NaSbTeO6 (Imma); r²SCAN; net spin moment 0.0 μ_B/atom
MgRuSi (I4mm); r²SCAN; net spin moment 0.0 μ_B/atom
Ca3SbN (P63/mmc); r²SCAN; net spin moment 0.0 μ_B/atom
C15 HoAl2; r²SCAN (remark: 4f moments left out); net spin moment 0.0 μ_B/atom [expt.: saturation moment per atom 3.05 μB]
ReB3 (P-6m2); r²SCAN; net spin moment 0.0 μ_B/atom
ScAlCO (P3m1); r²SCAN; net spin moment 0.0 μ_B/atom
MgNiZnAl (F-43m); r²SCAN; net spin moment 0.0 μ_B/atom
ZnIBr2Cl (C2/c); r2SCAN+rVV10; net spin moment 0.0 μ_B/atom
RbSbClF5 (Cmcm); GGA-PBEsol; net spin moment 0.0 μ_B/atom
NiMnI4 (Imma); r2SCAN+U; net spin moment 0.0 μ_B/atom
Rb3PO2S2 (Pnma); r2SCAN+rVV10; net spin moment 0.0 μ_B/atom
titanium tetrafluoride (TiF4) (I4/mmm); r²SCAN; net spin moment 0.0 μ_B/atom
KLiCdSe2 (P3m1); r2SCAN+rVV10; net spin moment 0.0 μ_B/atom
CaAgCd (Pnma); GGA-PBEsol; net spin moment 0.0 μ_B/atom
Sc2Sb (P4/nmm); r²SCAN (remark: the magnetic order is undecided); net spin moment 0.1 μ_B/atom
Ba2CuAsF2 (R3m); r²SCAN; net spin moment 0.0 μ_B/atom
chalcopyrite cadmium germanium phosphide (I-42d); r²SCAN; net spin moment 0.0 μ_B/atom
germanium dibromide (GeBr2) (P-3m1); r²SCAN; net spin moment 0.0 μ_B/atom
Cs4(N3)(OCN)3 (Pm); r2SCAN+rVV10; net spin moment 0.0 μ_B/atom
Be2AlAsSe2 (Pmn21); r²SCAN; net spin moment 0.0 μ_B/atom
YAlGe (Cmcm); r²SCAN; net spin moment 0.0 μ_B/atom
KI2Cl (P2/m); r2SCAN+rVV10; net spin moment 0.0 μ_B/atom
ThRu2Sn2 (I4/mmm); r²SCAN; net spin moment 0.0 μ_B/atom
Li5MgGaAl (R3m); r²SCAN; net spin moment 0.0 μ_B/atom
CaIrH6 (R3m); r²SCAN (remark: the magnetic order is undecided); net spin moment 0.1 μ_B/atom
SrEr2Mg5 (P4/mmm); r²SCAN (remark: 4f moments left out; the magnetic order is undecided); net spin moment 0.1 μ_B/atom
Nb6RhPd (Pm-3); r2SCAN+rVV10; net spin moment 0.0 μ_B/atom
CsZnI3 (P-1); r²SCAN; net spin moment 0.0 μ_B/atom
LiCaAs (P4/nmm); r2SCAN+rVV10; net spin moment 0.0 μ_B/atom
Li3Cu2Al (P-3m1); r²SCAN; net spin moment 0.0 μ_B/atom
ThAl2 (P6/mmm); r2SCAN+rVV10; net spin moment 0.0 μ_B/atom
Nd2TiN2S2 (Fmm2); r²SCAN (remark: 4f moments left out); net spin moment 0.0 μ_B/atom